Simulation summary

GaSe (gallium(II) selenide), free-standing 2D crystal | HSE06 | ionisation energy 5.75 eV
AgPtAu [C2/c] | PET-OMat-S (machine-learned potential) | mean atomic volume 17.0 Å³ per atom
ordered InP0.2As0.8 [I-4m2], (100) surface plane, d_slab = 6.4 Å | LDA | conduction band minimum below the vacuum level 4.63 eV
GaN (gallium(III) nitride) | LDA | calculated largest eigenvalue gap in the neighborhood of the Fermi level 2.081 eV | calculated occupied-unoccupied gap 2.081 eV [measured: band gap 3.39 eV (300 K)]
Ba2CaPbZr4O12 [I4/mmm] | SevenNet-l3i5 (machine-learned potential) | E_f -2.97 eV per atom
ordered Hf0.5Zr0.5O2 [Cmmm], (100) surface plane, d_slab = 10.2 Å | PBE | calculated direct band gap 2.609 eV
KZnAs [P63/mmc], neutral arsenic vacancy defect, supercell size: 24 atoms | PBE+D3 (remark: doubtful) | total spin moment per cell 0.454 Bohr magnetons | largest atomic spin magnetic moment 0.035 Bohr magnetons
MnPdTe2 [P-3m1], (10-10) surface plane, d_slab = 10.7 Å | LDA (remark: doubtful: it includes the strain energy of another functional's geometry) | specific surface energy 0.74 J/m2
CaSnF2I2 [P4mm], free-standing 2D crystal, 2-layer stack | HSE06@PBE | calculated VBM–CBM gap 2.62 eV
ordered Mg0.25Zn0.75O [Cm], (010) surface plane, d_slab = 6.5 Å | RPBE+D3+U (remark: doubtful: it includes the strain energy of another functional's geometry) | specific surface energy 1.38 J/m2
HfSnO4 [Cmmm], fluorine dopant on an oxygen site (next to 1 Hf and 2 Sn), 1 in every 16 substituted | r2SCAN (remark: doubtful: it includes the strain energy of another functional's geometry) | energy of substitution 0.91 eV
PbGeSSe [Pmn21] | PBEsol | E_f -0.38 eV per atom